HSEsol gives orthorhombic Bi₁₁In₂₀SbSe₄₈ (space group F222) a calculated band-gap energy of 1.75 eV. PBEsol gives orthorhombic WFeP (space group Pnma) a calculated band-gap energy of 0.00 eV. HSE06 predicts that trigonal Bi₂In₂Se₅ (space group P3̄m1) has a calculated band-gap energy of 0.00 eV. HSE06 gives orthorhombic cesium molybdate a calculated band-gap energy of 6.18 eV. GW (G0W0@r2SCAN) predicts that CsTaS3 (space group P63mc) (start: r²SCAN) has a calculated band-gap energy of 1.49 eV. DD-r2SCANH with spin-orbit coupling predicts that CuPt-ordered GaAlAs₂ has a calculated band-gap energy of 1.73 eV. HSE06 predicts that monoclinic scandium sesquichloride (Sc₂Cl₃) (space group C2/m) has a calculated band-gap energy of 1.06 eV. r2SCAN0 gives tetragonal Hf₇ZrO₁₆ (space group I4̄m2) a calculated band-gap energy of 7.38 eV. HSE06 gives orthorhombic ZnAlAsSe (space group Pmn2₁) a calculated band-gap energy of 2.42 eV. HSE06 gives monoclinic Cu₂HgSnSe₃S (space group Cm) a calculated band-gap energy of 0.43 eV. HSE06 predicts that HoInGe2O7 (space group C2) (remark: 4f levels left out) has a calculated band-gap energy of 4.74 eV. DD-RSH-CAM with spin-orbit coupling gives monoclinic Mg₃Mo₂O₉ (space group P2₁/m) a calculated band-gap energy of 7.75 eV. r2SCAN+rVV10 gives monoclinic Cu₂GaAlSe₂S₂ (space group C2) a calculated band-gap energy of 1.37 eV. HSE06 predicts that cubic Ba₄TiP₄ (space group P4̄3n) has a calculated band-gap energy of 1.68 eV. r2SCAN predicts that Nb3Cr3N (space group Fd-3m) has a calculated band-gap energy of 0.00 eV. r2SCAN predicts that orthorhombic cesium tin iodide (CsSnI₃) (space group Pnma) has a calculated band-gap energy of 2.36 eV. HSE06 gives orthorhombic Ca₃MgTe₄ (space group Cmmm) a calculated band-gap energy of 2.23 eV. r2SCAN0 gives rhombohedral Sr₇CaZr₈(BO₃)₁₆ (space group R3̄) a calculated band-gap energy of 7.70 eV. HSE06 predicts that tetragonal Sr₃Ge₂O₇ (space group I4/mmm) has a calculated band-gap energy of 3.48 eV. HSE06 gives VB2O4 (space group C2/c) a calculated band-gap energy of 4.87 eV. r2SCAN+rVV10 gives orthorhombic Dy₃Sb₂Se (space group Immm) (remark: 4f levels left out) a calculated band-gap energy of 0.00 eV. HSE06 predicts that trigonal GaSiO₃ (space group P3̄1m) has a calculated band-gap energy of 5.25 eV. an optimally tuned hybrid with spin-orbit coupling gives monoclinic Na₂Zn₃F₈ (space group C2/m) a calculated band-gap energy of 10.17 eV. B3LYP gives rhombohedral ScZn₈In₇P₈S₈ (space group R3m) a calculated band-gap energy of 1.92 eV. DD-r2SCANH with spin-orbit coupling predicts that trigonal SrMg₂P₂ (space group P3̄m1) has a calculated band-gap energy of 2.48 eV. HSEsol predicts that Mg16Sn15GeAs16P16 (space group C2) has a calculated band-gap energy of 1.74 eV. r2SCAN+rVV10 predicts that orthorhombic CuPtSbS₂ (space group Pnma) has a calculated band-gap energy of 0.00 eV. r2SCAN predicts that orthorhombic InB₃O₆ (space group Ibam) has a calculated band-gap energy of 3.04 eV. HSE06 predicts that trigonal GaGeO₃ (space group P3̄1m) has a calculated band-gap energy of 3.87 eV. HSE06+D3 predicts that AgGaTeSe (space group I212121) has a calculated band-gap energy of 1.42 eV. HSE06 predicts that Cu4ZrTe4 (space group P-43m) has a calculated band-gap energy of 2.02 eV. HSE06 predicts that Li4Hf3S8 (space group R-3m) has a calculated band-gap energy of 1.52 eV.